Simulation summary

Rh diffusion in bulk hcp Ru / GGA-PBEsol (remark: the same calculation in r2SCAN missed its lab check) / relative stability of substitutional Rh (energy above the lowest-energy Rh state there) 0.00 eV / energy difference between the substitutional Rh–vacancy pair on Ru sites and the most stable state of Rh there 2.99 eV
GaF3(01-12) with one added GaF3 unit, ligand transfer F* + SiCl2(CH3)2 → Cl* + SiFCl(CH3)2, which hands Cl to the added Ga atom (originally bonded to 6 F), 2.01 nm² cell / RPBE//r²SCAN+rVV10 (remark: r2SCAN+rVV10 missed its lab check on barriers; a bond has opened before the start, over an unknown barrier; a higher saddle may lie on the way; the barrier may be largely the molecule's release from another site) / activation barrier relative to the adsorbed state 1.08 eV / E_TS relative to the separated reactants 1.38 eV / E_TS − E_products(ads) 0.58 eV
Si replacing Ga near the interface of an amorphous SiO₂ layer on amorphous InGaZnO₄, 6.2 Å into the amorphous InGaZnO4 from interface 2, at a site bonded to 5 O, Fermi level at the VBM of amorphous InGaZnO4, against Si and α-Ga / r²SCAN (remark: one site in one model; not converged with the cell's size; not checked against measurements) / defect formation energy in charge state +1 -4.00 eV
a-InGaZnO (In:Ga:Zn = 1:3:6), In atom (bonded to 5 O; 3.54 Å from the defect) at an O vacancy (charge 0; the missing O was bonded to 1 Ga and 3 Zn; nearest metals Ga at 1.4 Å, Zn at 1.7 Å, Zn at 1.8 Å, Zn at 2.5 Å and Zn at 3.5 Å) / r²SCAN (remark: such values missed their lab check, which had only other elements; a learned potential made the glass; the sign means little, as η is near 1) / quadrupole coupling constant C_Q of ¹¹⁵In -140 MHz / quadrupolar asymmetry 0.99
baddeleyite (zirconium oxide), Sᵢ, minimum-energy geometry along the jump path / HSE (remark: a rival form or path lies close; not checked against measurements) / minimum principal component of the elastic dipole tensor, charge state +2, Fermi level at the valence band maximum (positive for expansion) 10.5 eV / intermediate principal double-force moment of the defect (elastic dipole, positive = expansive), charge +2, Fermi level at the top of the valence band 12.3 eV / largest elastic dipole eigenvalue at charge +2, Fermi energy at the valence-band maximum (positive if the lattice expands) 19.6 eV
MFM capacitor at V = 0 (film: Pca21 HfO₂ (001), both electrodes: W (110)), 8 cation planes thick, bcc W strained to fit the film, abrupt single-domain model, polarization counted from cubic fluorite, with 1/2 H added for each outermost cation at its top interface, polarized toward the top interface / RPBE on r²SCAN+rVV10 geometries (remark: not checked against measurements; includes any change in the interface's reconstruction) / ΔE relative to the stoichiometric interface, H₂ reference at 0 K, uncorrected -0.41 eV per H added
ZrO₂(1̄11) (monoclinic, fluorinated surface, 18.0 F/nm²), reaction ZrI* + 3 F* → Zr vacancy + ZrF3I(g) at a top Zr atom (originally bonded to 6 F; already out on the surface, 6.4 Å from its lattice site), after surface restructuring, in a cell of 1.33 nm² / r²SCAN+rVV10 (remark: not checked against measurements; the surface has many rebuilt forms, and lower ones may exist; the surface is metastable, as it has a lower form) / etch product desorption energy 2.50 eV
wurtzite GaN [P63mc], Li on Ga's site next to Si on Ga's site, charge 0, Cs symmetry, local vibrational mode: the 11th highest of 11, in a phonon gap / r²SCAN / mode kinetic energy fraction on the defect Li 0.33 / mode kinetic energy fraction on N at 1.73 Å from the defect's Si 0.14 / mode kinetic energy fraction on the defect Si 0.11 / polar angle θ of the displacement relative to c (defect Li) 26 deg
non-crystalline In-Ga oxide of metal composition In:Ga = 1:5, Ga atom (bonded to 4 O at 1.84 to 1.89 Å) (the 3rd highest in coupling of 3 such), melt-quench model no. 3, without defects / r²SCAN with semicore states (remark: such values missed their lab check; a learned potential made the glass; the sign means little, as η is near 1) / C_Q(⁷¹Ga) -17.9 MHz
4H-carborundum [P6₃mc], Ti_{Si}–Oᵢ center, 4H polytype, charge 0, on the C site with 4 Si at 1.88 to 1.90 Å and the Si site with 4 C at 1.88 to 1.89 Å, atom: C with 1 O at 1.41 Å, 2 Si at 1.81 Å and 1 Ti at 2.04 Å, 1.4 Å from the defect / r²SCAN / net Bader charge on C in the ground state -1.24 e / C Bader charge variation ΔQ with respect to the perfect lattice 1.49 e
amorphous Si₃N₄ substrate covered with NH₂ at 4.3 per nm² and NH at 4.3 per nm², etch step (*N)2SiF2 + HF(g) + HF(g) → (*N)SiF3 + *NH + HF(g) (HF breaking the Si-N back bond, with a second HF as the proton's relay; once the site has reacted with 1 HF), Si site with initial bond lengths Si-F 1.59, 1.60 Å and Si-N 1.71, 1.73 Å, breaking the 1.71 Å bond, 1.16 nm² cell / r²SCAN+rVV10 (remark: its edge-sharing tetrahedra may be unusually reactive; one patch of a glass that a learned potential made; one site of one small amorphous model; the surface is metastable, as it has a lower form) / zero-point energy correction to the reaction energy from separated reactants to separated products 0.10 eV
a-InGaZnO (In:Ga:Zn = 4:1:1), O atom (bonded to 3 In; 3.14 Å from the defect) at an O vacancy holding two H (charge +2; as one H on metal and a hydroxyl; the missing O was bonded to 4 In; nearest metals In at 2.1 Å, In at 2.3 Å, In at 2.5 Å, In at 2.6 Å and Ga at 3.3 Å) / r²SCAN (remark: such values missed their lab check; a learned potential made the glass) / C_Q(¹⁷O) 6.07 MHz / quadrupolar asymmetry 0.25
ordinary near-interface As–As bond in Al₂O₃/GaAs(001) (As-terminated substrate), 1.5 Å into the GaAs from interface 2, the lower As-terminated (001) face of GaAs against Al2O3, total charge 0, reaction: among the atoms of As-As + H2, a step that breaks As-As, As-H, As-H, O-Al and Al-H and forms As-H, As-H and As-H / HISS (remark: one path at one site in one model; a more direct path may be much lower; an end point may not be fully relaxed; more than one step, with one saddle converged; not checked against measurements) / E_a (forward) 1.10 eV / E_TS − E_FS 1.41 eV
a-InGaZnO (In:Ga:Zn = 2:1:1), O atom (bonded to 3 In and 1 Zn; to 3 In without the defect; 3.55 Å from the defect) at interstitial H (charge -1; as a hydroxyl; nearest metals In at 2.4 Å, Ga at 2.5 Å, In at 2.8 Å, In at 2.8 Å and In at 3.2 Å) / LAK on r²SCAN geometries (remark: such values missed their lab check; a learned potential made the glass; it may ionize in a larger cell; metals trap two of the electrons, and in HSE06 such forms are almost never as stable as charge +1; includes a lasting rearrangement of the glass) / C_Q(¹⁷O) 3.60 MHz
bare W(110) surface, I atom (bonded to 3 W of the surface) of reacted HI (split into I (on W) and H (on W)), 0.88 nm⁻² coverage / r²SCAN on r²SCAN+rVV10 geometries (remark: other products may be lower) / I Bader charge (ground state) -0.39 e / QTAIM charge of I in the presence of the core hole, including the hole's charge -0.07 e / Bader electrons gained by the adsorbate upon core-hole creation (overestimates the charge transfer) 0.68
chlorine-passivated Si₀.₅Ge₀.₅(100)-2×1 surface with a single Cl bonded to every dimer atom, etch step (*Ge)2(*GeCl)SiCl + H(g) → (*Ge)2SiHCl + *GeCl• (H• breaking the Si-Ge dimer bond, from the Si side), reacting Si (initial bonds Cl 2.04, Ge 2.38, Ge 2.39, Ge 2.46 Å, 2.46 Å bond broken), 1.22 nm² cell area / r²SCAN+rVV10 (remark: one random arrangement of the alloy) / bond length d_Si–H in the product for the bond formed in the reaction 1.49 Å